{"formula": "CdF4", "sg": "C2/m", "xc": "r2SCAN+rVV10", "effective electron mass at 12° to the [10−1] direction [mₑ]": 1.2, "electron effective mass along the b axis [mₑ]": 4.3, "effective electron mass at 13° to the [101] direction [mₑ]": 23}